Task: estimate the r²SCAN molecular dynamics result for the recoil ejection of Hf from the surface of S-substituted reconstructed clean monoclinic HfO2(001), with 2.8 S per nm² on O sites (Hf kicked along the outward surface normal, bonded by 4 Hf-O and 2 Hf-S bonds, 1.16 Å beneath the topmost atom, 1.06 nm² supercell, T = 0 K) (remark: not checked against measurements; may be off, as the trajectory didn't conserve energy well; it passes close to another atom; from the kinematics of one elastic head-on hit from behind, so not a sputtering threshold).
Answer: He ion energy at which the maximum energy transfer equals the threshold recoil energy 192 eV, Ne ion energy at which the maximum energy transfer equals the threshold recoil energy 45.1 eV, Ar ion energy at which the maximum energy transfer equals the threshold recoil energy 27.5 eV, Kr ion energy at which the maximum energy transfer equals the threshold recoil energy 18.9 eV, Xe ion energy at which the maximum energy transfer equals the threshold recoil energy 16.8 eV and minimum incident electron energy to transfer the threshold recoil energy 765 keV

Q: What does r²SCAN molecular dynamics give for the recoil ejection of Br from the surface of aluminum (110) (clean starting surface, added bromine coverage 1.1 nm⁻²) (Br knocked outward at 0° to the surface normal, no atom higher, 1 Br-Al bond to the substrate, 0.90 nm² supercell at 0 K) (remark: this method missed its lab check on differences between elements' cohesive energies; from the kinematics of one elastic head-on hit from behind, so not a sputtering threshold)?
A: The He ion energy at which the maximum energy transfer equals the threshold recoil energy is 17.8 eV, the Ne ion energy at which the maximum energy transfer equals the threshold recoil energy is 5.03 eV, the Ar ion energy at which the maximum energy transfer equals the threshold recoil energy is 3.64 eV, the Kr ion energy at which the maximum energy transfer equals the threshold recoil energy is 3.24 eV, the Xe ion energy at which the maximum energy transfer equals the threshold recoil energy is 3.44 eV and the minimum incident electron energy to transfer the threshold recoil energy is 107 keV.

Task: estimate the r²SCAN molecular dynamics result for the recoil ejection of Si from the surface of initially bare Si(100), with buckled dimers (p(2×2)), then modified (added Cl: 10.2 per nm²) (kick along the outward normal to the Si atom and not to its ligands, which has 1 Si-Si and 3 Si-Cl bonds to the surface or its ligands and lies 1.03 Å below the highest atom, 1.18 nm² cell at 0 K) (remark: this method missed its lab check on differences between elements' cohesive energies; it passes close to another atom; from the kinematics of one elastic head-on hit from behind, so not a sputtering threshold).
Answer: He ion energy at which the maximum energy transfer equals the threshold recoil energy 9.69 eV, Ne ion energy at which the maximum energy transfer equals the threshold recoil energy 4.35 eV, Ar ion energy at which the maximum energy transfer equals the threshold recoil energy 4.36 eV, Kr ion energy at which the maximum energy transfer equals the threshold recoil energy 5.63 eV, Xe ion energy at which the maximum energy transfer equals the threshold recoil energy 7.29 eV and minimum incident electron energy to transfer the threshold recoil energy 51.6 keV

Q: What does r²SCAN molecular dynamics give for the recoil ejection of Pd from the surface of clean Pd(100) (outward normal kick, outermost Pd site with 8 Pd-Pd bonds to the surface, 1.21 nm² surface cell at 0 K) (remark: this method missed its lab check on differences between elements' cohesive energies; r2SCAN probably overstates the slab's magnetism; from the kinematics of one elastic head-on hit from behind, so not a sputtering threshold)?
A: The He ion energy at which the maximum energy transfer equals the threshold recoil energy is 37.4 eV, the Ne ion energy at which the maximum energy transfer equals the threshold recoil energy is 9.75 eV, the Ar ion energy at which the maximum energy transfer equals the threshold recoil energy is 6.58 eV, the Kr ion energy at which the maximum energy transfer equals the threshold recoil energy is 5.30 eV, the Xe ion energy at which the maximum energy transfer equals the threshold recoil energy is 5.28 eV and the minimum incident electron energy to transfer the threshold recoil energy is 210 keV.